transition-state theory on ωB97M-V//r2SCAN+rVV10 gives the reaction triazole → C2H2N3* + H* (by N-H scission, opening one of the surface's Si-O bonds; triazole = 1,2,4-triazole) on methylated amorphous SiO2 (a model of SiOCH), with 2.8 Si-CH3 and 1.4 OH per nm² (1.45 nm² cell, gas at 10 Pa) (remark: r2SCAN+rVV10 missed its lab check on sticking probabilities; one patch of a glass that a learned potential made; the slab may have a lower form; with estimated vibrations) a log10 of the rate constant of the reaction from the adsorbed state in s⁻¹ (250 °C) of -9.2.